DFT results

Crystal; Space group; Functional; Single-crystal elastic constant C46 [GPa]
monoclinic La-Au-In compound La2AuIn2; C2/m, #12; r²SCAN; 3.2